{"formula": "monoclinic ordered Ge0.75Si0.25C", "sg": "Pm, #6", "xc": "DFT (LDA)", "density of states within about 0.4 eV of the Fermi energy [states/eV per atom]": 0.234}
{"formula": "monoclinic ordered W0.2Mo0.8Se2", "sg": "Cm, #8", "xc": "PET-OMat-S+D3(BJ) (machine-learned potential)", "volume [A^3/atom]": 19.8}
{"formula": "trigonal chromium selenide bromide", "sg": "P3m1, #156", "xc": "r²SCAN+rVV10", "remark": "without LO-TO splitting", "highest phonon wavenumber at q = 0 (without LO–TO splitting) [cm^-1]": 304}
{"formula": "Pb4SnS5", "sg": "C2/m", "xc": "DFT (LDA)", "remark": "doubtful: the gap is so narrow that the bands may be crossed or inverted", "calculated direct band gap [eV]": 0.052}
{"formula": "orthorhombic Ca2Ni6CuAg3", "sg": "Imm2, #44", "xc": "DFT-PBEsol", "density of states within about 0.4 eV of the Fermi energy [states/eV per atom]": 1.048, "formation energy referenced to the P6/mmm phases of CaNi3Cu2 and CaNi3Ag2 [meV per atom]": 9.681}
{"formula": "Cu2InFeSe4", "sg": "I-42m", "case": "(100) surface, 5.6 Å film", "xc": "PET-OMat-S (machine-learned potential)", "surface energy [J/m2]": 0.61}
{"formula": "Pd3Se4", "sg": "C2/m", "xc": "DFT-r2SCAN", "ΔE_f [eV per atom]": -0.32}
{"formula": "Li2PdI6", "sg": "P-31m", "case": "sheet, 1 layer", "xc": "HSE06+D3", "cleavage energy [J/m2]": 0.13}
{"formula": "trigonal PbAl2ZrO6", "sg": "P-3m1, #164", "case": "(10-10) slab, slab thickness = 9.0 Å", "xc": "DFT-HSE06", "calculated E_g [eV]": 3.49}
{"formula": "rhombohedral Ti2W3", "sg": "R-3m, #166", "case": "(0001) slab, slab thickness = 13.7 Å", "xc": "DFT-r2SCAN", "average nearest-neighbor distance ⟨d_NN⟩ [Å]": 2.650, "film thickness measured between the outermost atomic centers [Å]": 12.50, "closest atom–atom distance [Å]": 2.570}
{"formula": "ZrTiSe4", "sg": "P2/m", "case": "Cl substituting for Se (next to 1 Ti and 2 Zr), 1 in 16", "xc": "HSE06+D3(BJ)", "density of states within about 0.4 eV of the Fermi energy [states/eV per atom]": 0.279}
{"formula": "tetragonal LaNiRhSn2", "sg": "P4/nmm, #129", "xc": "DFT-PBEsol", "bulk modulus B_0 [GPa]": 114}
{"formula": "rhombohedral vanadium sesquioxide", "sg": "R-3, #148", "case": "(11-20) slab, slab thickness = 4.8 Å", "xc": "DFT-PBEsol", "net magnetic moment μ [μB/atom]": 0.40}
{"formula": "rhombohedral MnPt3O8", "sg": "R-3m, #166", "case": "two-dimensional crystal, thickness 1 layer", "xc": "DFT-HSE06", "remark": "not the ground state", "calculated E_g [eV]": 2.91}
{"formula": "B1 indium monoselenide", "case": "(001) slab, slab thickness = 11.6 Å", "xc": "HSE12s", "remark": "doubtful: it includes the strain energy of another functional's geometry", "surface energy [J/m2]": 0.20}
{"formula": "tetragonal ZrTi2TaGe2", "sg": "P4mm, #99", "case": "neutral Ta vacancy (V_Ta), 24 atoms/cell", "xc": "WC", "density of states within about 0.4 eV of the Fermi energy [states/eV per atom]": 0.819}
{"formula": "monoclinic ordered AgBS0.5Se1.5", "sg": "C2, #5", "case": "Sb-on-Se substitution (Sb_Se) (site 1 of 2), 1 of 12 replaced", "xc": "DFT-HSE06", "calculated widest DOS gap near the Fermi level E_F [eV]": 1.034, "calculated HOMO-LUMO gap [eV]": 0.714, "total magnetic moment per cell [μ_B]": 1, "maximum spin magnetic moment on a single atom [μ_B]": 0.440}
{"formula": "monoclinic Zr2Ni4AlSb", "sg": "C2/m, #12", "xc": "DFT-r2SCAN", "density of states within about 0.4 eV of the Fermi energy [states/eV per atom]": 0.506}
{"formula": "Zr2WVC4", "case": "(11-20) film, about 8 Å thick, with Nb for the outermost Zr", "xc": "DFT-PBEsol", "average nearest-neighbor distance ⟨d_NN⟩ [Å]": 2.049, "vertical height h between the lowest and highest atoms [Å]": 6.527}
{"formula": "rhombohedral TiNb3C3", "sg": "R3m, #160", "case": "neutral interstitial N atom (N_i), 28-atom simulation cell, with respect to the elemental phases", "xc": "r²SCAN+SOC", "E_form [eV]": -3.06}
{"formula": "tetragonal Ta5Mo4", "sg": "I4/mmm, #139", "case": "(110) slab, slab thickness = 20.4 Å", "xc": "r²SCAN+SOC", "density of states within about 0.2 eV of the Fermi energy [states/eV per atom]": 0.724}
{"formula": "cubic Ag4BiSb", "sg": "F-43m, #216", "case": "neutral interstitial N atom (N_i), 24-atom simulation cell, with respect to the elemental phases", "xc": "TM", "remark": "doubtful: it includes the strain energy of another functional's geometry", "E_form [eV]": 2.22}
{"formula": "tetragonal CaNiSb2", "sg": "P4/nmm, #129", "case": "(100) slab, slab thickness = 4.3 Å", "xc": "mBEEF", "remark": "doubtful", "density of states within about 0.2 eV of the Fermi energy [states/eV per atom]": 0.597}
{"formula": "LaHf2Ir2", "sg": "I4/mmm", "case": "(100) surface, 6.7 Å film", "xc": "DFT-r2SCAN", "work function φ [eV]": 3.72}
{"formula": "trigonal ZrSnPtS6", "sg": "P3m1, #156", "case": "Sb-on-S substitution (Sb_S) (site 2 of 6), 1 of 24 replaced", "xc": "N12", "remark": "doubtful", "total magnetic moment per cell [μ_B]": 0.308, "maximum spin magnetic moment on a single atom [μ_B]": 0.058}
{"formula": "trigonal YScN2", "sg": "P-3m1, #164", "case": "C-on-N substitution (C_N) (next to 6 Y), 1 of 24 replaced", "xc": "r²SCAN+D3(BJ)-ATM", "substitutional energy [eV]": 4.32}
{"formula": "tetragonal BeZnGe2As4", "sg": "I-42m, #121", "xc": "DFT-PBEsol", "bulk modulus B_0 [GPa]": 72}
{"formula": "monoclinic Mn3Fe4", "sg": "C2/m, #12", "case": "(100) slab, slab thickness = 8.0 Å", "xc": "SevenNet-l3i5 (machine-learned potential)", "surface energy [J/m2]": 2.05}
{"formula": "ordered PtS0.5Se1.5", "case": "neutral S on the Pt site (S_Pt) (next to 1 S and 5 Se) in a sheet, 24 atoms/cell", "xc": "MS2", "remark": "doubtful", "conduction band minimum below the vacuum level [eV]": 4.32}
{"formula": "orthorhombic La3ScO6", "sg": "Cmc2_1, #36", "case": "P-on-O substitution (P_O) (site 1 of 4), 1 of 24 replaced", "xc": "DFT-HSE06", "calculated widest DOS gap near the Fermi level E_F [eV]": 2.650, "calculated HOMO-LUMO gap [eV]": 1.213, "total magnetic moment per cell [μ_B]": 1, "maximum spin magnetic moment on a single atom [μ_B]": 0.451}
{"formula": "tetragonal TiCoNi6", "sg": "P4/mmm, #123", "xc": "DFT-r2SCAN", "volume [A^3/atom]": 11.1}
{"formula": "CsKAs3", "sg": "Fmmm", "xc": "PET-MAD-S 1.6 (machine-learned potential)", "maximum zone-centre vibrational frequency of the computational cell [cm^-1]": 297.1}